First-principles data

r²SCAN+rVV10 predicts that C9H14ClNO6 [C2/c, no. 15] has a V/N of 8.9 A^3/atom.